DFT results

- Ca2ZnSi2O7 (space group P-42_1m, No. 113): HSE06 calculated band gap 5.96 eV
- Ga4SnSb2Te (space group I-42m): evGW0 calculated band gap 0.67 eV
- Sc4Mg3Cu (space group Im-3m, No. 229), (111) surface: r2SCAN surface energy σ 1.13 J/m^2
- zinc-blende GaAs: the study of doping limits (r2SCAN, against HSE06's band edges) p-type Fermi-level pinning energy above the valence-band maximum -0.92 eV, n-type Fermi-level pinning position below the conduction band edge -0.34 eV, lower of the two doping limits, each measured into the gap from its band edge -0.92 eV
- Zn4O(AsO4)2 (space group P2_1/c, No. 14): r2SCAN+rVV10 E_form -1.58 eV atom⁻¹
- AgPS (space group Pnma, No. 62), neutral vacant silver site, in the silver-rich limit: r2SCAN E_f 0.29 eV
- Pb24O23Te (space group Amm2, No. 38): HSE06+D3 E_form -0.98 eV atom⁻¹
- Sc3AsS (space group Pnma, No. 62), (013) surface, slab: large: RPBE E_ad of H using RPBE -1.17 eV, adsorption energy of CH3 calculated with the RPBE functional -0.36 eV, RPBE adsorption energy of H relative to that of CH3 -0.81 eV
- Rh3TlPbS2 (space group R-3m, No. 166): r2SCAN+rVV10 shear modulus 55 GPa, Young's modulus 142 GPa
- Ba2ZnTeO6 (space group Fm-3m, No. 225), (110) surface: r2SCAN surface energy σ 1.07 J/m^2
- Cu16Ga15MoSe24S8 (space group P1, No. 1): r2SCAN shear modulus 33 GPa, Young's modulus 86 GPa
- HfSi2O6 (space group C2/c, No. 15): r2SCAN ρ_calc 4.82 g/cm3, decomposition energy (negative if stable) 50 meV atom⁻¹, cohesive energy (E_coh) 6.90 eV atom⁻¹